Computed values

Compound & Space group & Functional & Remark & Heat of formation [eV/atom] \\
\hline
WSe$_{3}$ & C2/m & PBEsol & - & -0.08 \\
MnRuBr$_{6}$ & C2/m & PET-OMat-S (machine-learned potential) & doubtful: it includes the strain energy of another functional's geometry & -0.56 \\
C₈H₂₄Cl₂AuN₄O₈ & P-1 & rVV10 & - & -0.18 \\
HgSnSeTe & P6$_{3}$mc & HSE06 & doubtful: it includes the strain energy of another functional's geometry & -0.18 \\
PbHfN$_{2}$ & P4/nmm & MS2 & - & -0.68 \\
Cd2SnGeAs4 & Ama2 & PET-OMat-S (machine-learned potential) & - & -0.05 \\
Ag4La3SbO4S4 & I4mm & vdW-DF-cx & doubtful: it includes the strain energy of another functional's geometry & -1.89 \\
In6AlSb7 & R3m & PET-OMAD-S (machine-learned potential) & - & -0.07 \\
ZrGe$_{2}$ & P6$_{2}$22 & r2SCAN & - & -0.51 \\
ZnMnF6 & P312 & vdW-DF-cx & doubtful: it includes the strain energy of another functional's geometry & -2.45 \\
NaAgCo$_{2}$O$_{3}$ & C2/c & PBE+U & - & -1.10 \\
Bi₂Fr₃K₂Rb & No. 156 & PET-MAD-S 1.6 (machine-learned potential) & - & -0.46 \\